Calculated properties

With RPBE ΔSCF on r²SCAN+rVV10 geometries, we obtain for a C atom (bonded to 3 H and N; one of 2 alike) of intact adsorbed SiMe3(NMe2) on bare Pd(111) slab (coverage 0.95 per nm²) (remark: not checked against measurements) a core-level C 1s binding-energy shift (relative to C bonded to 3 H and N in gaseous SiMe3(NMe2), after adding the adsorbate-free surface's work function) of -0.88 eV.
Calculations on Ge on Ga's site next to a vacancy of N in wurtzite GaN (P63mc) (net spin 0 μB at charge +2 and 1 μB at charge +1, in a metastable form at charge +1) with HISS + one-dimensional multiphonon theory with HSE06 coupling (remark: the pair isn't bound at some charges; from an extrapolated curve; such values missed their lab check badly, and real capture can be far faster) yield a direct multiphonon-emission cross section for conduction-band electron capture at 300 K, q = +2 of 3.5e-14 cm².
Calculations on a polar o-phase (Pca21) HfO<sub>2</sub> (011) film with 8 layers of metal ions and vacuum on both sides (polar axis c, with 2 H2O taken up on each face and 1 × (H⁺ taken off on the positive face and H⁺ added on the negative face) per 37 Å² cell) with r²SCAN on r²SCAN+rVV10 geometries (remark: not checked against measurements; the bare film is only metastable) yield a cumulative H<sub>2</sub>O adsorption energy per cell on the initially bare film (negative if energetically favoured) of -7.446 eV.
Calculations on an O atom (bonded to 3 In and 1 Ga; 2.72 Å from the defect) at an O vacancy holding two H (charge 0; as two H on metals; the missing O was bonded to 1 In, 1 Ga and 1 Zn; nearest metals Ga at 1.7 Å, Zn at 2.1 Å, In at 2.2 Å, Zn at 3.4 Å and Ga at 3.5 Å) in amorphous multicomponent oxide with In, Ga and Zn cations in a mole ratio of 2:1:2 with HSE06 on r²SCAN geometries (remark: such values missed their lab check; a learned potential made the glass) yield a ¹⁷O quadrupole coupling C_Q (eQV_zz/h) of 2.67 MHz.
Calculations on a vacuum-separated Hf<sub>0.5</sub>Zr<sub>0.5</sub>O<sub>2</sub> (001) slab containing 6 cation layers and constructed from the monoclinic structure (space group P21/c) (Hf and Zr in alternate planes, 2×1 cell, bare, doped with 1 La for Hf and 1 F for O per 53 Å² cell, dopants in the second cation layer at the face with the lower vacuum level before doping) with one-shot HSE06 on r²SCAN+rVV10 orbitals and geometries (remark: not checked against measurements) yield an E<sub>sol</sub>(La), hexagonal La<sub>2</sub>O<sub>3</sub> and HF consumed, monoclinic HfO<sub>2</sub> and H<sub>2</sub>O released of -0.821 eV per La.
With HSE, we obtain for a Si vacancy near the SiO<sub>2</sub>/4H-SiC(1-100) interface (0.2 Å into the 4H-SiC from interface 2, at a site bonded to 3 C + 1 O) (remark: one site in one model; a metastable level; the defect moves or rebonds away from this site; a broken-symmetry spin state; this method missed its lab check) a 0/-1 trap level above the valence band edge of 4H-SiC of 2.40 eV, a thermodynamic charge-transition level ε(0/-1) below the conduction-band minimum of 4H-SiC of 0.73 eV, a thermodynamic charge-state transition energy (0/-1) measured from the valence band top of amorphous SiO<sub>2</sub> of 4.90 eV and an E<sub>C</sub> − E<sub>t</sub> (0/-1, a-SiO<sub>2</sub>) of 2.57 eV.
With r²SCAN, we obtain for a Zn atom (bonded to 4 O; 2.57 Å from the defect) at interstitial H (charge -1; as a hydroxyl; nearest metals Ga at 2.4 Å, In at 2.4 Å, Ga at 2.5 Å, Zn at 2.6 Å and Ga at 2.7 Å) in amorphous multicomponent oxide with In, Ga and Zn cations in a mole ratio of 1:4:1 (remark: such values missed their lab check; a learned potential made the glass; metals trap two of the electrons, and in HSE06 such forms are almost never as stable as charge +1) a ⁶⁷Zn NQCC (C_Q) of -16.0 MHz and an EFG asymmetry parameter η of 0.42.
Calculations on the reaction MoO2(acac)2(g) + 1/3 H2O(g) → Mo(s) + 19/3 CO(g) + 11/3 CH4(g) (acac: acetylacetonate) with optB88-vdW//rev-vdW-DF2 (remark: this method missed its lab check, putting depositions too far uphill) yield an electronic energy change of the reaction, ΔE of 7.03 eV, a ΔG<sub>rxn</sub> (200 °C, each gas at 1 bar) of 0.08 eV, a ΔG<sub>rxn</sub> (300 °C, each gas at 1 bar) of -1.22 eV and a ΔG<sub>rxn</sub> (400 °C, each gas at 1 bar) of -2.50 eV.
Calculations on the band of the N-H stretch of hydrogen-bonded NH bonded to three Al (one mode per cell) at the reacting site after the step N-H* + N-Hf(NH2)3* → (N)2Hf(NH2)2* + NH3 (earlier: HfCl4 binds at N-H and loses Cl as HCl, then NH3 replaces the grafted group's Cl with NH2, releasing HCl (three times)) on NH<sub>2</sub>/H-terminated AlN(10-10) (one NH<sub>2</sub> on each surface Al, one H on each surface N) (0.9 nm² cell) with r²SCAN+rVV10 (remark: not checked against measurements; the product may have lower forms) yield an out-of-plane IR intensity per cell of 24 km/mol.
Calculations on a wurtzite Al<sub>0.67</sub>Sc<sub>0.33</sub>N(0001) thin-film capacitor with its top and bottom Mo(110) electrodes shorted together (8 cation planes thick, ordered alloy with zigzag chains of the rarer cation, bcc Mo strained to fit the film, abrupt single-domain model, with 1/3 H added for each outermost cation at its top interface, polarized toward the top interface) with LDA on r²SCAN+rVV10 geometries (remark: the same calculation in HSE06 missed its lab check) yield a φ<sub>Bn</sub> at the interface where P points from the electrode into the film of 0.82 eV, a Φ<sub>n</sub> (P pointing toward the interface) of 1.09 eV, a Φ<sub>p</sub> (P pointing away from the interface) of 2.00 eV and an E<sub>F</sub> − E<sub>V</sub> at the interface that the polarisation points towards of 1.73 eV.
With binary-encounter-Bethe (BEB) theory on G0W0 levels//ωB97X-D3(BJ), we obtain for gaseous GeF2(OH)2 (name: difluorodihydroxygermane) (remark: not checked against measurements) an electron energy at the ionization cross section maximum of 102 eV.
With HSE06-D3//r²SCAN+rVV10, we obtain for SiH2Cl2 adsorbed on bare monoclinic ZrO2(001) (coverage 0.93 per nm², intact) (remark: not checked against measurements; the surface is metastable, as it has a lower form; at best metastable, as a reacted form is lower in r2SCAN+rVV10; a bond of the surface opens) an adsorbate binding energy E<sub>b</sub> (more negative = stronger binding) of -2.55 eV.
Calculations on the gas-phase abstraction Ir(acac)(cod) + CH3 → Ir(cyclo[CH2CH2CHCHCH2CHCHCH])(acac) + CH4 (acac: acetylacetonate, cod: 1,5-cyclooctadiene) with PBE0-D3(BJ)//ωB97X-D3(BJ) (remark: the same calculation in ωB97M-V missed its lab check on activation energies) yield an enthalpic barrier at 298 K from infinitely separated reactants along the doublet reaction path of 19.5 kJ/mol.
Calculations on a recoiling Te atom in Sb2Te3 (tetradymite structure, bonded to 6 Sb, 140-atom cell at 0 K, at r2SCAN+rVV10's lattice, kicked along [0.07 -1 0.93 0.13], 47° from pointing at a bonded neighbour, on a line that passes 1.9 Å from the Te atom 4.0 Å ahead, one trajectory after a recoil of 13.1 eV) with HSE06 on r²SCAN geometries (remark: not checked against measurements) yield a stored defect energy after relaxation of 3.74 eV.
Calculations on oxygen-vacancy–sulfur complex near the interface of an amorphous SiO<sub>2</sub> film on amorphous InGaZnO<sub>4</sub> (0.7 Å into the amorphous InGaZnO4 from interface 2) with HSE (remark: one site in one model; a lower structure may be missing; not checked against measurements) yield a defect passivation reaction energy, orthorhombic S<sub>8</sub> chemical-potential reference, exothermic negative, E<sub>F</sub> at midgap of amorphous InGaZnO<sub>4</sub> of 0.86 eV and a reaction energy of defect + H<sub>2</sub>S → passivated defect + H<sub>2</sub> (negative if exothermic), Fermi level at mid-gap of amorphous InGaZnO<sub>4</sub> of 1.29 eV.
Calculations on C on N's site with added H near the interface of Al2O3 on GaN(0001) (6.1 Å into the GaN from interface 2, the N face, (000-1), of GaN against Al2O3) with HSE (remark: one site in one model; not checked against measurements) yield a reaction energy ΔE of passivation by atom exchange with H<sub>2</sub> molecules, for a Fermi level in the middle of the GaN band gap (ΔE < 0 if exothermic) of -0.29 eV.
With HSE06 on r²SCAN geometries, we obtain for antimony-doped diamond (Fd-3m, 0.781% of C sites substituted, 1.4×10²¹ cm⁻³) (periodic array of neutral dopants, at the undoped r2SCAN lattice, no spin-orbit coupling) (remark: this method missed its lab check) an optical mass m<sub>opt</sub> of the unperturbed host bands filled to the same electron concentration of 0.404 m_0 and an unscreened plasma frequency ħω_p (rigid-band model of the undoped host, same electron density) of 2.18 eV.
With optB88-vdW//rev-vdW-DF2, we obtain for the reaction SiH2CH3* → CH3* + SiH2* on Ni/Si-terminated NiSi(010) (axes b < a < c) (remark: the same calculation in rev-vdW-DF2 missed its lab check; a bond is so stretched that an adsorbate may be little more than its pieces) an E<sub>TS</sub> − E<sub>IS</sub>, with the adsorbed reactant as initial state of 0.84 eV.
With LAK on r²SCAN geometries, we obtain for an O atom (bonded to 1 Ga and 2 Zn; to 1 Ga and 3 Zn without the defect; 1.77 Å from the defect) at an O vacancy (charge +2; the missing O was bonded to 1 Ga and 2 Zn; nearest metals Ga at 1.8 Å, Zn at 2.1 Å, Zn at 2.5 Å, Zn at 3.2 Å and Zn at 3.6 Å) in a-Ga-Zn-O (cation ratio Ga:Zn = 1:5) (remark: such values missed their lab check; a learned potential made the glass) a ¹⁷O quadrupole coupling C_Q (eQV_zz/h) of 5.53 MHz.
With HSE06 at r²SCAN's lattice, we obtain for the H-F pair (H<sub>i</sub>–F<sub>O</sub>) in tetragonal OSn (charge 0, C2 but nearly C2v symmetry, local vibrational mode: the highest of 3) a harmonic vibrational wavenumber of 1396 1/cm.
With RPBE ΔSCF on r²SCAN+rVV10 geometries, we obtain for a surface Ir atom (bonded to 9 Ir, and to C of the adsorbate; 0.1 Å above the adsorbate-free surface's top heavy atom) beside the adsorbed product of the step Cu(acac)2 → Cu(acac)* + acac* on bare Ir(111) slab (coverage 0.98 per nm²) (remark: its lab check passed, but had no case like this; the product may have lower forms) an Ir 4f7/2 core-level binding energy relative to E<sub>F</sub> (calibrated against one experimental peak) of 60.56 eV and a ΔBE(Ir 4f7/2) vs. the substrate peak of -0.25 eV.
Calculations on an N vacancy near the interface of SiO2 on the polar faces of Al0.25Ga0.75N (5.8 Å into the Al0.25Ga0.75N from interface 2, the N face, (000-1), of Al0.25Ga0.75N against SiO2, at a site bonded to 2 Al + 2 Ga) with HSE (remark: one site in one model) yield a total spin magnetization in charge state +2 of 1 Bohr magnetons, a minimum Ga–Ga distance across the vacancy (q = +2) of 3.37 Å and a Hirshfeld spin moment of the Ga atom carrying the most spin, charge state +2 of 0.19 Bohr magnetons.
With PBEsol on HSE06 geometries, we obtain for the Sn-Fe pair (SnGa–FeGa) in monoclinic Ga<sub>2</sub>O<sub>3</sub> (charge +1, spin 5/2, on the Ga site with 6 O at a mean 2.00 Å and the Ga site with 6 O at a mean 2.00 Å, about C1 symmetry, nucleus: Sn with 6 O at 2.01 to 2.10 Å, part of the defect, 3.19 Å from the atom with the most spin) a net spin within the atom's Voronoi cell of 0.001 electrons.
Calculations on Nb- and N-doped o-ZrO<sub>2</sub> (Pca2₁), Nb on 6.25% of cation sites and N on 3.12% of anion sites (stress-free, one quasi-random Zr30Nb2O62N2 cell, uniform polarization reversal through the tetragonal structure) with r²SCAN (remark: the same calculation in r2SCAN+rVV10 missed its lab check; real films switch at far lower fields) yield a forward-switching intrinsic E<sub>c</sub>, from the steepest gradient of the energy–polarization path of 7.9 MV/cm and an intrinsic coercive field from the maximum slope of the switching path, backward of 9.6 MV/cm.